Calculated properties

| Formula | Symmetry | Case | Functional | Result |
|---|---|---|---|---|
| SmNiB4 | Cmmm | (111) surface, no spin | r2SCAN meta-GGA | E_vac − E_F 3.85 eV |
| Tl3AsO4 | P63 | - | r2SCAN meta-GGA | V/N 21.6 Å³/atom |
| FeGdNi4(201) | No. 51 | - | r2SCAN meta-GGA | surface energy σ 2.05 J/m^2 |
| zircon-type tantalum borate | - | temperature: 300 | Boltzmann equation in the hybrid HSE06 | average lattice thermal conductivity at room temperature from the Boltzmann transport equation (HSE06) 48.42 W/mK; HSE06 lattice thermal conductivity along the least conductive direction at room temperature 44.8 W/mK; max/min LTC anisotropy at room temperature (DFT-HSE06 + BTE) 1.24; HSE06-BTE average phonon linewidth normalized by frequency at room temperature 0.62 %; relative coherence contribution to the lattice thermal conductivity at room temperature (BTE, HSE06) 0.94 % |
| AlO6ScTe | No. 149 | - | r2SCAN meta-GGA | bulk elastic modulus 182 GPa |
| BeMgO2 | No. 122 | - | r2SCAN meta-GGA | density ρ 3.00 g/cm³; E_compound − E_competing phases 150 meV atom⁻¹; cohesive energy per atom 5.62 eV atom⁻¹ |
| HfZrRu2 | Fm-3m | (331) surface | r2SCAN meta-GGA | surface energy σ 2.57 J/m^2 |
| Al5CsMg5Te14Zn | No. 1 | - | r2SCAN meta-GGA | bulk elastic modulus 26 GPa |